Crystal & Symmetry & Method & Unscreened plasma energy of free electrons [eV] & Least unscreened plasma energy over polarisations [eV] & Lowest plasmon [eV] & Plasmonic quality −ε1/ε2 at 633 nm & Sunlight absorbed by an opaque piece [%] & Daylight through a 10 nm film [%] \\
\hline
Ga$_2$NiSc$_5$ & No. 55 & DFT-r2SCAN & 2.02 & 1.50 & 13.68 & 0.13 & 45 & 34 \\